{"compound": "Rh₂SrAs₂", "space_group": "I4/mmm, No. 139", "system": "substitutional Pb on the As site, 1 out of 10", "method": "r2SCAN+rVV10", "ΔE_sub [eV]": 1.22}
{"compound": "Fe₆CaGe₆", "space_group": "P6/mmm, No. 191", "system": "substitutional Ru on the Fe site, 1 out of 18", "method": "MACE-MPA-0 (machine-learned potential)", "ΔE_sub [eV]": -0.18}
{"compound": "ZrI2Cl", "space_group": "Amm2", "system": "S substituting for I (site 2 of 3), 1 in 16", "method": "vdW-DF2", "ΔE_sub [eV]": -0.66}
{"compound": "PtZr₂S₆", "space_group": "P3̄m1, No. 164", "system": "substitutional Bi on the Pt site, 1 out of 4", "method": "rVV10", "ΔE_sub [eV]": 1.15}
{"compound": "ZrGeSSe3", "space_group": "Cmc21", "system": "Ta substituting for Zr, 1 in 6", "method": "r2SCAN+rVV10", "ΔE_sub [eV]": 2.49}
{"compound": "W₂NaRb₃O₈", "space_group": "P3̄m1, No. 164", "system": "substitutional As on the O site (2-fold site), 1 out of 16", "method": "r2SCAN meta-GGA", "remark": "doubtful: the cell's symmetry or starting geometry may have kept it from a lower structure", "ΔE_sub [eV]": 5.44}
{"compound": "Mo₂NbTaC₂", "space_group": "P3m1, No. 156", "system": "substitutional Sc on the Ta site, 1 out of 4", "method": "MACE-MPA-0 (machine-learned potential)", "ΔE_sub [eV]": 0.12}
{"compound": "Zn₇MgS₅Te₃", "space_group": "Cm, No. 8", "system": "substitutional Hg on the Zn site (site 4 of 7), 1 out of 14", "method": "DFT-LDA", "ΔE_sub [eV]": 1.25}
{"compound": "InAg₂Sr₅", "space_group": "Fmmm, No. 69", "system": "substitutional La on the Sr site (9-fold site), 1 out of 20", "method": "HSE06 hybrid DFT", "ΔE_sub [eV]": 0.28}
{"compound": "n = 2 Ruddlesden–Popper Ti₂Sr₃O₇", "system": "substitutional Bi on the Sr site (12-fold site), 1 out of 6", "method": "SCAN", "remark": "doubtful: it includes the strain energy of another functional's geometry", "ΔE_sub [eV]": 6.51}
{"compound": "Al₃GaPt₄Sr₂", "space_group": "C222, No. 21", "system": "substitutional Ba on the Sr site, 1 out of 6", "method": "SevenNet-l3i5 (machine-learned potential)", "ΔE_sub [eV]": 0.41}
{"compound": "NaKS", "space_group": "Pnma, No. 62", "system": "substitutional Br on the S site, 1 out of 8", "method": "r2SCAN+rVV10", "ΔE_sub [eV]": 1.36}
{"compound": "HfRuCoAl", "space_group": "F-43m", "system": "Ga substituting for Al, 1 in 8", "method": "DFT (PBEsol)", "ΔE_sub [eV]": 0.42}
{"compound": "2H-NbSe₂", "system": "substitutional Ge on the Se site, 1 out of 16", "method": "HSE06+D3(BJ)", "ΔE_sub [eV]": 2.20}
{"compound": "Nb10Si7", "space_group": "P-31m", "system": "Zn substituting for Si (6-fold site), 1 in 14", "method": "r2SCAN+SOC", "ΔE_sub [eV]": 1.39}
{"compound": "Ga2BAs2Sb", "space_group": "Cm", "system": "Zn substituting for B, 1 in 5", "method": "MACE-MPA-0 (machine-learned potential)", "ΔE_sub [eV]": -1.05}
{"compound": "PtAg3", "space_group": "Pm-3m", "system": "Au substituting for Ag, 1 in 24", "method": "r2SCAN meta-GGA", "ΔE_sub [eV]": -0.11}
{"compound": "Ni₁₃Ti₃", "space_group": "P6̄m2, No. 187", "system": "substitutional Co on the Ni site (next to 8 Ni and 4 Ti), 1 out of 39", "method": "optPBE-vdW", "remark": "doubtful: it includes the strain energy of another functional's geometry", "ΔE_sub [eV]": 0.34}
{"compound": "GaInSb₂", "space_group": "Pmn2₁, No. 31", "system": "substitutional Hg on the In site (site 2 of 2), 1 out of 8", "method": "HSE06 hybrid DFT", "remark": "doubtful", "ΔE_sub [eV]": 0.93}
{"compound": "TaSi₂", "space_group": "P3₂12, No. 153", "system": "substitutional vanadium on the Si site, 1 out of 18", "method": "r2SCAN+SOC", "ΔE_sub [eV]": 1.24}
{"compound": "A15 Mo₃Ge", "space_group": "Pm3̄n, No. 223", "system": "substitutional Pd on the Ge site, 1 out of 8", "method": "PET-OMAD-S (machine-learned potential)", "ΔE_sub [eV]": 0.79}
{"compound": "Al₃Nb₂Hf₄C₃", "space_group": "C2/c, No. 15", "system": "substitutional Zn on the Al site (site 2 of 2), 1 out of 6", "method": "vdW-DF-cx", "remark": "doubtful: it includes the strain energy of another functional's geometry", "ΔE_sub [eV]": 0.62}
{"compound": "InY₃N₂", "space_group": "P6₃/mmc, No. 194", "system": "substitutional Bi on the Y site (3-fold site), 1 out of 18", "method": "r2SCAN+SOC", "remark": "doubtful: it includes the strain energy of another functional's geometry", "ΔE_sub [eV]": 2.59}
{"compound": "L12 Cu₃Au", "system": "substitutional Ga on the Cu site, 1 out of 24", "method": "r2SCAN+rVV10+SOC", "remark": "doubtful: it includes the strain energy of another functional's geometry", "ΔE_sub [eV]": -0.29}
{"compound": "IrMg₃O₆", "space_group": "R3̄, No. 148", "system": "substitutional Pt on the Ir site (site 2 of 2), 1 out of 4", "method": "SCAN+rVV10", "remark": "not the ground state; doubtful: it includes the strain energy of another functional's geometry", "ΔE_sub [eV]": 1.23}
{"compound": "HgPbK₂Cl₆", "space_group": "R3, No. 146", "system": "substitutional Ba on the K site (site 2 of 2), 1 out of 6", "method": "DFT-LDA", "remark": "doubtful: it includes the strain energy of another functional's geometry", "ΔE_sub [eV]": -1.44}
{"compound": "Mg2Si", "space_group": "Fm-3m", "system": "Pb substituting for Mg, 1 in 16", "method": "DFT (PBEsol)", "ΔE_sub [eV]": 1.19}
{"compound": "Ir₃Si", "space_group": "I4/mcm, No. 140", "system": "substitutional Pb on the Si site, 1 out of 8", "method": "HSE06 hybrid DFT", "ΔE_sub [eV]": 4.37}
{"compound": "hexagonal close-packed Ru", "system": "Ta at a substitutional site, 1 out of 36", "method": "PET-MAD-S 1.6 (machine-learned potential)", "ΔE_sub [eV]": -0.81}
{"compound": "AlGa₃PAs₃", "space_group": "Pmm2, No. 25", "system": "substitutional Hg on the Al site, 1 out of 4", "method": "WC", "remark": "doubtful: it includes the strain energy of another functional's geometry", "ΔE_sub [eV]": 1.76}
{"compound": "AlAg₆Mg", "space_group": "P4/mmm, No. 123", "system": "substitutional Cd on the Al site, 1 out of 4", "method": "DFT (PBEsol)", "ΔE_sub [eV]": 0.15}
{"compound": "Al₃NiHf₂", "space_group": "P6₃/mmc, No. 194", "system": "substitutional Mo on the Hf site, 1 out of 12", "method": "optB86b-vdW", "remark": "doubtful: it includes the strain energy of another functional's geometry", "ΔE_sub [eV]": 0.42}